First-principles data

According to rev-vdW-DF2, MoO<sub>2</sub>(acetylacetonate)2 adsorbed on Mo(110) with an Al precoverage of 14.3 nm⁻² (1.75 nm² cell, acac: acetylacetonate) has a shortest Mo-Al distance (adsorbate Mo, surface Al) of 2.68 Å, a shortest C-Al distance (adsorbate C, surface Al) of 2.06 Å, a shortest O-Al distance (adsorbate O, surface Al) of 1.78 Å, a max. C-C bond length (adsorbate) of 1.54 Å, a longest intra-adsorbate Mo-O bond length of 2.25 Å and a longest intra-adsorbate C-O bond length of 1.52 Å.